{"formula": "RuSn2", "sg": "I4/mcm", "case": "Y substituting for Ru, 1 in 8", "xc": "r2SCAN", "substitution energy [eV]": -0.38}